Computed values

Q: What does SevenNet-l3i5 (machine-learned potential) give for La3YAg4O4 (I4mm)?
A: The E_f is -1.91 eV atom⁻¹.

Task: estimate the r2SCAN+SOC result for a neutral Si monovacancy (next to 3 Zn) in La2CuZnSi2 (P-6m2) (periodic cell with 24 atoms).
Answer: near-Fermi-level density of states (DOS, window half-width ≈ 0.4 eV) 0.679 states/eV per atom

Q: What does r2SCAN+D3(BJ)+SOC give for MgHfZr6 (P4/mmm)?
A: The near-Fermi-level density of states (DOS, window half-width ≈ 0.4 eV) is 1.132 states/eV per atom.

Q: What does DFT-r2SCAN give for a neutral Cu-on-Al antisite (next to 9 Al and 3 Cu) in TiCuAl2 (P1) (periodic cell with 36 atoms)?
A: The average displacement of first-nearest-neighbor atoms away from the defect site is -0.035 angstrom and the largest atomic shift in the host crystal is 0.066 angstrom.